First-principles data

orthorhombic Cs2Ni3S4 (#69) by GGA-PBE -> density 4.08 g/cm³, energy above competing phases -125 meV/atom, cohesive energy 3.86 eV/atom
tetragonal Ac2NiMnO6 (#87) by r2SCAN+U -> energy of formation -2.84 eV/atom
cubic TiNi4Cd (#216) by r²SCAN -> energy of formation -0.23 eV/atom
TiV2B (Cmcm) by GGA-PBE -> energy of formation -0.38 eV/atom
monoclinic LaSeS (#12) by r²SCAN -> density 4.93 g/cm³, cohesive energy 5.22 eV/atom
rhombohedral AgI3 (#166) by GGA-PBE -> density 4.92 g/cm³, energy above competing phases 33 meV/atom, cohesive energy 1.72 eV/atom
Li3SbO4 (Cmmm) by r²SCAN -> net moment 0.00 μB/atom
K4MnN3 (C2/m) by r²SCAN -> density 2.01 g/cm³, energy above competing phases 13 meV/atom, cohesive energy 2.88 eV/atom, states at Fermi level 0.10 per eV per atom
triclinic S2O2Cl5 (#1) by r2SCAN+D4 -> volume 25.4 Å³/atom
tetragonal NiTiN2 (#141) by r²SCAN -> net moment 0.00 μB/atom
tetragonal UNiSb2 (#129) by r²SCAN -> volume 22.4 Å³/atom
rocksaline MgMoN2 by r²SCAN -> energy of formation -0.98 eV/atom
ThCr2Si2-type NpCo2Si2 by GGA-PBE -> volume 14.6 Å³/atom
Cr5F12 (P-1) by r2SCAN+U -> net moment 0.24 μB/atom
Rb2Nb3Tc3Te6 (Pm) by r²SCAN -> density 6.17 g/cm³, energy above competing phases -69 meV/atom, cohesive energy 4.51 eV/atom
PtScF6 (P-1) by r²SCAN -> energy of formation -2.74 eV/atom
monoclinic W2Mo3S10 (#8) by r2SCAN+rVV10 -> energy of formation -0.96 eV/atom
triclinic K2Fe7O11 (#1) by r2SCAN+U -> density 3.69 g/cm³, energy above competing phases 164 meV/atom
monoclinic NiMn2Cr2O8 (#12) by r²SCAN (remark: the magnetic order is undecided) -> largest atomic moment 2.67 μB, magnetisation 0.92 T, lead of parallel spins over the best other order -42 meV per magnetic atom
monoclinic indium sulfide bromide (InSBr) (#11) by r²SCAN -> volume 27.8 Å³/atom
trigonal AsSeS (#152) by r²SCAN -> energy of formation -0.08 eV/atom
cubic BaYFe4O7 by r²SCAN -> energy of formation -2.12 eV/atom
rhombohedral Ba3Cd2O3S2 (#160) by HSE -> calculated least direct gap 3.21 eV
tetragonal copper(I) sulfide (Cu2S) (#129) by r2SCAN+rVV10 -> bulk modulus 32 GPa